crystal & space group & system & functional & remark & result \\
\hline
N:Hf$_{0.5}$Zr$_{0.5}$O$_{2}$ (antipolar Pbca, N on 9.38% of anion sites, compensating V_O on 4.69% of O sites) & - & stress-free, one quasi-random Hf16Zr16O55N6 cell & r2SCAN+rVV10 & - & Hf effective coordination number 6.6; mean bond length around Hf 2.132 Å; Zr effective coordination number 6.4; mean bond length around Zr 2.146 Å; O effective coordination number 3.4; mean bond length around O 2.137 Å \\
amorphous In-Ga-Zn-O (In:Ga:Zn = 5:1:6) & - & Ga atom (bonded to 4 O at 1.83 to 1.88 Å), defect-free, quenched sample 2 & LAK on r2SCAN geometries & such values missed their lab check; a learned potential made the glass & C_Q(⁷¹Ga) 19.3 MHz \\
pair of neutral H and Rb atoms in vacuum & - & lowest electronic state found, spin-unrestricted & scalar-relativistic r2SCAN & - & ⟨S^2⟩ at 2 Å separation 0.00 \\
oxidation of the Ge–Si bond in the SiGe cluster model GeH(GeH$_{3}$)$_{2}$-SiH$_{3}$ by HO$_{2}$⁻ in water & - & 3 further explicit waters, etchant at 1 mol/L, multistep oxidation & LC-ωPBE-D3(BJ)/SMD//B3LYP-D4 & this method missed its lab check; the change with temperature is unreliable; ωB97M-V's barriers for Ge and SiGe are far above those from measured etch rates & lg(k/s⁻¹) per bond from Eyring theory at 80 °C and c(etchant) = 1 mol/L -2.0 \\
GaN(10-10) (clean surface) & - & surface Ga atom (bonded to 3 N, and to O of the adsorbate; level with the adsorbate-free surface's top heavy atom; Ga-N 1.85 to 1.96 Å, Ga-adsorbate O 1.90 Å) beside reacted acetylacetone (enol) (split into C5H7O2 (on Ga) and H (on N)), coverage 1.01 per nm² & PBEsol ΔSCF on r2SCAN+rVV10 geometries & its lab check passed, but had no case like this; its calibration, in a metal, may not carry over; other products may be lower & E$_{B}$(Ga 2p3/2) (adsorbate-free surface E$_{vac}$ = 0, calibrated to one experimental line) 1121.63 eV \\
the gas-phase protolysis SiHCl3 + (CH3)2NNH2 → SiHCl2NHN(CH3)2 + HCl & - & - & PW6B95-D3(BJ)//ωB97X-D3(BJ) & the same calculation in ωB97M-V missed its lab check on activation energies & Δ‡H at 298 K (singlet PES, referenced to separated reactants) 49.2 kJ mol⁻¹ \\
As in place of one N atom 2.4 Å below the N-terminated ε-TaN(10-11) surface & - & - & r2SCAN+rVV10 on rescaled rev-vdW-DF2 geometries & the same calculation in rev-vdW-DF2 missed its lab check on pure metals & substitution energy (As taken from gaseous AsH3 minus 3/2 H2, N returned to gaseous NH3 minus 3/2 H2) 4.60 eV; segregation energy E$_{seg}$ with respect to the same type of site at a depth of 4.8 Å (negative if this site is favoured) -0.23 eV \\
pair of neutral Y and Xe atoms in vacuum & - & lowest electronic state found, relative to the separate atoms & scalar-relativistic MP2 & not checked against measurements & interatomic potential energy U(r) at r = 0.9 Å 407.0 eV; interatomic potential energy U(r) at r = 1 Å 274.9 eV; interatomic potential energy U(r) at r = 1.1 Å 190.9 eV; interatomic potential energy U(r) at r = 1.2 Å 134.6 eV; interatomic potential energy U(r) at r = 1.3 Å 95.64 eV; interatomic potential energy U(r) at r = 1.4 Å 68.53 eV \\
reaction NH3* + Cl* → NH2* + HCl* on Ni/Si-terminated NiSi(010) (axes b < a < c) & - & - & harmonic transition-state theory on r2SCAN+rVV10//rev-vdW-DF2 & the same calculation in rev-vdW-DF2 missed its lab check on barriers & log10 of the reverse reaction rate per site in s⁻¹ at unit coverages and 300 °C 12.7 \\
clean Ir(111) surface & - & N atom (bonded to 2 N, and to Ir of the surface) of intact adsorbed benzotriazole, coverage 0.98 per nm² & r2SCAN on r2SCAN+rVV10 geometries & - & ground-state partial charge on N from Bader analysis -0.17 e; N Bader charge (core-hole state, incl. hole charge) -0.43 e; core-hole-induced increase in the adsorbate's Bader electron count (overestimates CT) 0.92 \\
m-HfO$_{2}$ (P21/c) & - & clamped to the polar phase's (001) plane at +1% biaxial strain, in its own lowest orientation & r2SCAN+rVV10 & not checked against measurements & energy referenced to the polar Pca21 film -42.3 meV per formula unit \\
Ge & Fd-3m & in tension along [111], other stresses relaxed & DFT-r2SCAN & - & transverse strain perpendicular to the loading direction and to [1-10] at 1% tensile strain -0.1 %; transverse strain perpendicular to the loading direction and to [1-10] at 2.5% tensile strain -0.3 %; transverse strain perpendicular to the loading direction and to [1-10] at 5% tensile strain -0.6 %; transverse strain perpendicular to the loading direction and to [1-10] at 7.5% tensile strain -0.8 %; transverse strain perpendicular to the loading direction and to [1-10] at 10% tensile strain -1.0 %; transverse strain perpendicular to the loading direction and to [1-10] at 12.5% tensile strain -1.1 % \\
gas-phase reaction CH3C(O)NCH2 → CH3CO + CH2N & - & - & CCSD(T)//PBE0-D3(BJ) & not checked against measurements & ΔH$_{rxn}$ at 298 K 304.6 kJ mol⁻¹ \\
4H-SiC(0001), with one OH on each top Si atom & - & reaction O-H* + SiMe3(NMe2) → O-SiMe3* + HNMe2 (first ligand exchange), 0.98 nm² cell & r2SCAN+rVV10 & this method missed its lab check on barriers; on the hexagonally stacked one of this polytype's two terraces & E$_{a}$ from the adsorbed state 1.68 eV; ΔE$_{TS}$ with reactants at infinite separation as reference 1.07 eV; reverse barrier from the adsorbed products 2.15 eV; effective energy barrier including the desorption step (largest climb from any state to any later state) 1.68 eV \\
one added water molecule (whole or as two hydroxyls) in amorphous In-Ga oxide (In:Ga = 1:5) & - & at a site beside a void where it rests at charge 0 as two hydroxyls, with O bonded to Ga at 1.88 Å, Ga at 1.90 Å, and O bonded to Ga at 1.96 Å, Ga at 2.10 Å & HSE06 (relaxed in HSE06) & a learned potential made the glass; not checked against measurements, and a related check on crystals missed; one site in one model & E$_{2OH}$ − E$_{molecule}$ -0.35 eV \\
AlN & P6$_{3}$mc & ordered alloy formed by replacing 1 out of every 8 Al atoms with Si, wurtzite structure, neutral Al7SiN8 cell of symmetry P3m1, in shear on (10-10) along [-12-10], other stresses relaxed & DFT-r2SCAN & - & strain perpendicular to the slip plane at a shear strain of 1.4% 0.0 %; strain perpendicular to the slip plane at a shear strain of 3.5% 0.1 %; strain perpendicular to the slip plane at a shear strain of 7% 0.5 %; strain perpendicular to the slip plane at a shear strain of 10.5% 1.1 %; strain perpendicular to the slip plane at a shear strain of 14% 1.8 %; strain perpendicular to the slip plane at a shear strain of 17.5% 2.6 % \\
the Si adatom on Hf/Si-terminated CuAl2-type Hf2Si(101) & - & ideal cut, lowest-energy termination & PBEsol + transition-state theory with r2SCAN vibrations & the same calculation in r2SCAN missed its lab check on pure metals' adatoms; this ideal face wouldn't be stable in equilibrium & log10 D of the defect itself, not weighted by its concentration, in cm²/s at 300 °C across [-1-11] -25.1 \\
free-standing (-101) slab of monoclinic (P21/c) Hf$_{0.5}$Zr$_{0.5}$O$_{2}$ with 8 cation layers & - & Hf and Zr in alternate planes, 2×1 cell, bare & one-shot HSE06 on r2SCAN+rVV10 orbitals and geometries & not checked against measurements; the k-mesh can miss a band edge & electron affinity measured from the bulk E$_{C}$ to the mean of the two surface vacuum levels 1.99 eV \\
N in fcc Rh at the Σ = 11 symmetric tilt boundary, GB plane (113), rotation axis [1-10] & - & one solute atom per 0.84 nm² & DFT-r2SCAN & not checked against measurements & E$_{seg}$^FS (interstitial site in bulk Rh → most stable site on either fracture surface, negative = bound) -2.27 eV \\
transition state for MoCl$_{5}$ + cyclo[OSiH$_{2}$OSiH$_{2}$OSiH$_{2}$OSiH$_{2}$] → Mo(OSiH$_{2}$OSiH$_{2}$OSiH$_{2}$OSiH$_{2}$Cl)Cl$_{4}$ in the gas phase & - & doublet path; second reactant: a molecular model of a siloxane ring of four Si; surface modeled: silica & ωB97X-D3(BJ) & - & breaking Mo–Cl bond length 2.49 Å; Mo–Cl Mayer BO (bond being broken) 0.60; breaking Si–O bond length 1.96 Å; Si–O Mayer BO (bond being broken) 0.50; Mo···O separation in the nascent bond 1.97 Å; Mo–O Mayer bond order (forming bond) 0.57 \\
the gas-phase reaction ZrCp2F2 → ZrCp2F + F & - & - & a collision-limit estimate on ωB97M(2)//PBE0-D3(BJ) & not checked against measurements & log10 k$_{∞}$ (s⁻¹), upper bound, 200 °C -45.6; log10 k$_{∞}$ (s⁻¹), upper bound, 300 °C -34.6; log10 k$_{∞}$ (s⁻¹), upper bound, 400 °C -26.8 \\
P substitutional at the Se site of freestanding single-layer 2H-MoSe$_{2}$ & - & - & r2SCAN+rVV10 & not checked against measurements & formation energy when neutral (from black P and solid Se) 1.52 eV \\
amorphous Al2O3 with 7.2 OH per nm² & - & reaction O-H* + EtI → O-C2H5* + HI (EtI = iodoethane), 1.11 nm² cell & HSE06-D3(BJ)//r2SCAN+rVV10 & r2SCAN+rVV10 missed its lab check on barriers; one patch of a glass that a learned potential made; other bonds change too; the slab has a lower form & activation barrier relative to the adsorbed state 0.92 eV; ΔE‡ relative to the separated reactants 0.15 eV; largest barrier from a minimum on the path itself 1.13 eV \\
Al(CH$_{3}$)Cl* fragmentation step giving AlCl* + CH$_{3}$* on an Al$_{3}$Sc(111) slab with an Al/Sc mixed termination & - & - & r2SCAN+rVV10//rev-vdW-DF2 & the same calculation in rev-vdW-DF2 missed its lab check & forward barrier E$_{a}$,fwd, referenced to the adsorbed reactant 1.14 eV \\